First-principles data

* Sn2NbSTe4Se, atomically thin sheet: DFT-PBE work function 5.07 eV
* Ni2PdPtGe4 (Pm): rSCAN (remark: doubtful: it includes the strain energy of another functional's geometry) formation energy -0.35 eV/atom